Simulation summary

P6_3/mcm Sc5Si3(10-10)/Pm-3m NdCd(100) stack by r²SCAN+rVV10 => W_sep 2.17 J/m², shortest film–substrate distance 2.95 angstrom, interfacial contact potential 1.76 eV
I4_1md TaP(101)/Pnma CoB(001) stack by r²SCAN+rVV10 => W_sep 3.84 J/m², shortest film–substrate distance 2.00 angstrom, interfacial contact potential -0.217 eV
I4/mmm WSi2(001)/Fm-3m MnO(100) stack by r²SCAN+rVV10 (remark: this method failed a lab check: work of separation) => W_sep 2.26 J/m²
R-3m Sb2Te3(0001) on P-3m1 SrZn2P2(0001) by r²SCAN+rVV10 => W_sep 0.479 J/m², shortest film–substrate distance 2.89 angstrom, interface dipole barrier -0.687 eV
Ibam SiSe2(010) on F-43m AlAs(110) by r²SCAN+rVV10 => W_sep 0.156 J/m², shortest film–substrate distance 3.52 angstrom, interface dipole barrier -0.123 eV
I41/amd Sn(100) on I4/mmm TiH2(101) by r²SCAN+rVV10 => W_sep 1.24 J/m², shortest film–substrate distance 2.53 angstrom, interfacial contact potential -0.0126 eV
I4/mmm Cs2HgO2(001) on Fm-3m SrSe(100) by r²SCAN+rVV10 => W_sep 0.507 J/m², shortest film–substrate distance 2.68 angstrom, interface dipole barrier -3.55 eV
Pnnm PtGe2(101)/Im-3m W(100) stack by r²SCAN+rVV10 => W_sep 4.19 J/m², shortest film–substrate distance 2.58 angstrom, interfacial contact potential 0.0836 eV